Calculated properties

| Crystal | Symmetry | Method | Result |
|---|---|---|---|
| MgLa3O | No. 221 | r²SCAN+rVV10 | volume 26.5 Å³ per atom |
| SrHfB2O6 | No. 148 | HSE06 hybrid DFT | calculated VBM–CBM gap 7.09 eV |